formula	system	theory	remark	result
wurtzite-type Zn0.67Mg0.33O containing In at 4.17% of cation sites and charge-balancing cation vacancies at 2.08% of cation sites	unstressed single-domain crystal, disorder represented by a single Zn29Mg16In2O48 quasirandom cell	r²SCAN+rVV10	functionals disagree widely	electronic (clamped-ion) part of the piezoelectric coefficient e33 -0.42 C m⁻²; internal-strain contribution to the piezoelectric constant e33 2.21 C m⁻²
polar orthorhombic (Pca21) HfO2 with Ca on 6.25% of the cation sites and Nb on 12.5% of the cation sites	stress-free, one quasi-random Hf26Nb4Ca2O64 cell, single domain, axis 1 the long one and 3 along the polarization as counted from fluorite	r²SCAN+rVV10	linear only in small strains	electronic (clamped-ion) part of the piezoelectric coefficient e33 0.60 C m⁻²; internal-strain contribution to the piezoelectric constant e33 -2.05 C m⁻²; clamped-ion elastic constant C33 448 GPa